{"formula": "Hf0.5Zr0.5O2:(V,N) in the polar Pca2₁ phase, 6.25% cation-site V and 3.12% anion-site N", "case": "0 GPa, one Hf15Zr15V2O62N2 quasirandom supercell, lowest of the unconstrained ferroelectric switching paths found, 32 formula units", "xc": "HSE06 on r²SCAN+rVV10 geometries", "remark": "not checked against measurements", "barrier height for polarization switching [meV per formula unit]": 46.5}
{"formula": "TS for the abstraction TiCl4 + SiCl3 → TiCl3 + SiCl4 in the gas phase", "case": "on the doublet surface", "xc": "ωB97X-D3(BJ)", "magnitude of the imaginary wavenumber [1/cm]": 114, "d(Ti–Si) of the additional bond between the reactants [Å]": 2.75, "Ti-Si Mayer bond order (extra bond between the reactants)": 0.45, "Hirshfeld fragment charge (first reactant) [e]": -0.06, "fragment spin population of reactant 1": 0.61}